According to LAK on r2SCAN geometries, an O atom (bonded to 1 In and 2 Ga at 1.81 to 2.27 Å) in amorphous InGaZnO4 quenched at 270 K/ps (defect-free, quenched sample 3) (remark: such values missed their lab check; a learned potential made the glass) has an electric quadrupole coupling constant C_Q of the O-17 nucleus of 4.27 MHz.

According to PBE0-D3(BJ)//ωB97X-D3(BJ), dissociative electron capture by SnF2(OH) in the gas phase giving SnF2 + OH⁻ (remark: not checked against measurements) has a thermodynamic threshold energy at 0 K of 0.01 eV.